Calculated properties

Within DFT (r2SCAN), Cu substituting for Ru in marcasite-type RuSb2 (space group Pnnm) (1 in 8) (remark: doubtful: the moment doesn't fit the electron count, so bands are partly filled on this k-mesh) is found to have a total spin moment per cell of 0.525 Bohr magnetons and a largest atomic spin magnetic moment of 0.175 Bohr magnetons.
Within DFT (LDA), Pb at the Li position (Pb_Li) in lithium hydroxide (space group P4/nmm, #129) (under -1% of biaxial strain in the (001) plane, 1 in 8) (remark: doubtful) is found to have a total spin moment per cell of 0.010 Bohr magnetons and a largest atomic spin magnetic moment of 0.001 Bohr magnetons.